Simulation summary

the reaction CH3N(CH3)CH2C(CH2)O* → CH3N(CH3)CHC(CH2)O* + H* on Ni/Si-terminated NiSi(010) (axes b < a < c) by rev-vdW-DF2 → C-H distance in the transition state (breaking bond) 1.60 Å, magnitude of the transition state's imaginary frequency (rigid slab) 515 cm-1, net Bader charge on the adsorbate in the transition state -1.03 e, zero-point correction to the forward barrier -0.20 eV
surface reaction CH3C(C)CH2* → CH2C(C)CH2* + H* on aluminum-terminated D023-ZrAl3(110) by rev-vdW-DF2 → C-H distance in the transition state (breaking bond) 1.59 Å, magnitude of the transition state's imaginary frequency (rigid slab) 1220 cm-1, net Bader charge on the adsorbate in the transition state -2.93 e, zero-point correction to the forward barrier -0.17 eV
(CH3)2NNH2* dissociation to CH3N(CH2)NH2* + H* on CH2CHCHCH2/Ru(0001) with 2.0 CH2CHCHCH2 species/nm², 1.02 nm² cell by rev-vdW-DF2 → C-H distance in the transition state (breaking bond) 1.44 Å, magnitude of the transition state's imaginary frequency (rigid slab) 959 cm-1, net Bader charge on the adsorbate in the transition state -0.05 e, zero-point correction to the forward barrier -0.16 eV
reaction Rh(CH2CHCH2)(CO)2* → Rh(CH2CCH2)(CO)2* + H* on Si-terminated MnP-type RhSi(011) (axes b < a < c) precovered with 20.2 Rh per nm², 1.58 nm² cell by rev-vdW-DF2 (remark: the surface itself rearranges) → C-H distance in the transition state (breaking bond) 1.61 Å, magnitude of the transition state's imaginary frequency (rigid slab) 730 cm-1, net Bader charge on the adsorbate in the transition state -0.56 e, zero-point correction to the forward barrier -0.19 eV
the reaction CH2C(O)CHC(CH2)O* → CH2C(O)CHC(CH)O* + H* on Al/Ru-terminated RuAl(110) by rev-vdW-DF2 → C-H distance in the transition state (breaking bond) 1.61 Å, magnitude of the transition state's imaginary frequency (rigid slab) 800 cm-1, net Bader charge on the adsorbate in the transition state -1.95 e, zero-point correction to the forward barrier -0.15 eV
CH3CH2I* → CH3CHI* + H* on Ir(111) precovered with 11.6 F/nm², 1.03 nm² cell by rev-vdW-DF2 → C-H distance in the transition state (breaking bond) 1.53 Å, magnitude of the transition state's imaginary frequency (rigid slab) 239 cm-1, net Bader charge on the adsorbate in the transition state 0.79 e, zero-point correction to the forward barrier -0.12 eV
O*-mediated conversion of methylcyclopentadienyl (MeCp*) to cyclo[C(CH2)CHCHCHCH]* with formation of OH*, on Rh(100) by rev-vdW-DF2 → C-H distance in the transition state (breaking bond) 1.44 Å, H-O distance in the transition state (forming bond) 1.43 Å, magnitude of the transition state's imaginary frequency (rigid slab) 1336 cm-1, net Bader charge on the adsorbate in the transition state -0.76 e, zero-point correction to the forward barrier -0.13 eV
the reaction CH3N(CH)CH2* → CH3N(CH)CH* + H* on Pt(111) by rev-vdW-DF2 → C-H distance in the transition state (breaking bond) 1.47 Å, magnitude of the transition state's imaginary frequency (rigid slab) 973 cm-1, net Bader charge on the adsorbate in the transition state 0.14 e, zero-point correction to the forward barrier -0.19 eV